Computed values

Formula	Space group	Case	Method	Remark	Result
amorphous phase of InGaZnO4 (3 K/ps quench)	-	In atom (bonded to 6 O; 3.63 Å from the defect) at an O vacancy holding one H (charge -1; as H on metal; the missing O was bonded to 1 In, 1 Ga and 2 Zn; nearest metals Ga at 1.7 Å, Zn at 1.9 Å, In at 2.4 Å, Zn at 2.5 Å and Ga at 3.5 Å)	HSE06 on r2SCAN geometries	such values missed their lab check, which had only other elements; a learned potential made the glass; it may ionize in a larger cell; metals trap two of the electrons, and in HSE06 such forms are almost never as stable as charge +1	quadrupole coupling constant C_Q of ¹¹⁵In -171 MHz
α-cristobalite SiO2(101) with 4.9 single silanols per nm²	-	reaction O-TaCl4* + H → O-TaCl3* + HCl (ligand's removal by a hydrogen atom; following O-H* + TaCl5 → O-TaCl4* + HCl; the grafted Ta is bonded to one O and one OH of the surface), 1.63 nm² cell	r2SCAN+rVV10	-	zero-point vibrational energy (ZPVE) correction to the barrier from the adsorbed state 0.01 eV; ΔZPE‡ relative to the separated reactants 0.03 eV; change in zero-point energy from isolated reactants to isolated products 0.14 eV
Si(110) with H termination away from the reaction site	-	reaction H2S(g) → SH* + H* (dissociative adsorption) at two bonded surface atoms (bare Si and bare Si), 1.25 nm² surface cell	transition-state theory on rev-vdW-DF2//r2SCAN+rVV10	r2SCAN+rVV10 missed its lab check on barriers	log10 of the reaction rate per free site in s⁻¹ from the gas at 1 Torr and 800 °C 4.8; log10 of the reaction rate per free site in s⁻¹ from the gas at 1 Torr and 1000 °C 4.4; log10(k/s⁻¹) from the adsorbed state at 400 °C 11.9; log10(k/s⁻¹) from the adsorbed state at 600 °C 12.1; log10(k/s⁻¹) from the adsorbed state at 800 °C 12.2; log10(k/s⁻¹) from the adsorbed state at 1000 °C 12.3
the reaction Mo(CH2CHCH2)Cp(CO)2* → Mo(cyclo[CCHCHCHCH])(CH2CHCH2)(CO)2* + H* on Mo(110) precovered with 1.7 CH2CHCH2 per nm²	-	1.75 nm² cell	rev-vdW-DF2	this method missed its lab check on clean surfaces' barriers	apparent activation energy relative to the gas-phase reactant -3.66 eV; ΔΔE_TS (covered − clean, each vs. gas phase) 0.56 eV
polar orthorhombic (Pca21) HfO2 with In on 12.5% of the cation sites and Nb on 12.5% of the cation sites	-	stress-free, one quasi-random Hf24In4Nb4O64 cell, uniform polarization reversal with oxygen crossing the cation planes, through Pbcm	HSE06 on r2SCAN+rVV10 geometries	-	calculated bandgap (at the transition state) 4.61 eV
Laves phase CsBi2	Fd-3m, No. 227	at the r2SCAN equilibrium geometry	HSE06 + Boltzmann transport with a constant mean free path	not checked against measurements; without dispersion, so weakly bound layers or chains may lie too far apart	transverse Lorentz-force magnetoresistance Δρ/ρ (mean over three axes, B × MFP = 100 T nm) 3.6 %; transverse Lorentz-force magnetoresistance Δρ/ρ (mean over three axes, B × MFP = 1000 T nm) 75 %; orbital Δρ/ρ (B ∥ I, three-axis average, Bℓ = 100 T nm) 2.5 %; orbital Δρ/ρ (B ∥ I, three-axis average, Bℓ = 1000 T nm) 48 %
anion dissociation (GeClI⁻ → GeI⁻ + Cl, gas phase)	-	-	ωB97M-V//ωB97X-D3(BJ)	not checked against measurements	dissociation energy at 0 K 4.17 eV
elementary step Hf(NH)Br2* → HfNBr2* + H* at the Hf/N-terminated (100) surface of HfN	-	-	r2SCAN+rVV10//rev-vdW-DF2	the same calculation in rev-vdW-DF2 missed its lab check; the program warned about an electronic state; the barrier may be too low, as DFT didn't follow the whole path	forward barrier Ea,fwd, referenced to the adsorbed reactant 0.90 eV